DFT results

| Crystal | Symmetry | Method | Result | measured |
|---|---|---|---|---|
| AgAsSe₂ | P-1, No. 2 | r2SCAN+rVV10 | theoretical minimum vertical gap between the valence and conduction bands 1.08 eV | AgAsSe2 (rocksalt (B1), Fm-3m): band gap = 0.9 eV |
| CsHf₉N₁₂ | P31m, No. 157 | r2SCAN | magnetization M 0.0 Bohr magnetons per atom | - |